First-principles data

Calculations on the C_N defect (next to 1 Sc and 5 Ti) in orthorhombic N4ScTi3 (Cmmm, no. 65) (6.25% C) with DFT-PBEsol yield an a-axis length of 6.050 Å, a b of 8.538 Å, a c lattice constant of 3.017 Å, an avg. dopant–NN distance (6 neighbors) of 2.123 Å and a change in cell volume per atom of 0.437 %.
With DFT-PBE, we obtain for In substituting for Bi (site 3 of 3) in CoBi3 (Pnma) (8.33% In) an a-axis length of 8.859 Å, a b of 4.097 Å, a c lattice constant of 11.71 Å, a mean dopant–nearest-neighbour distance of 2.812 Å and a change in cell volume per atom of -1.464 %.
Calculations on the Ba_K defect (14-fold site) in rhombohedral Au3K3Sb2 (R-3m, no. 166) (1 in 12) with DFT-PBEsol yield an a-axis length of 6.143 Å, a c lattice constant of 21.61 Å, an avg. dopant–NN distance (14 neighbors) of 3.640 Å and a change in cell volume per atom of -0.626 %.
With DFT-PBEsol, we obtain for the Bi_Se defect (site 1 of 3) in trigonal CdSe3Te3Zn5 (P3m1, no. 156) (1 in 9) an a-axis length of 4.174 Å, a c lattice constant of 20.95 Å, an avg. dopant–NN distance (4 neighbors) of 2.639 Å and a change in cell volume per atom of 1.263 %.